crystal  case  theory  remark  equilibrium defect charge at EF − EV = 0, referenced to the 4H-SiC valence band [e]  stable charge state for EF at the 4H-SiC conduction band minimum [e]
N on C's site near the interface of nitrided SiO2 on the polar faces of 4H-SiC  1.4 Å into the 4H-SiC from interface 1, the Si face, (0001), of 4H-SiC against nitrided SiO2  HISS  one site in one model; shallow levels aren't counted  1  -1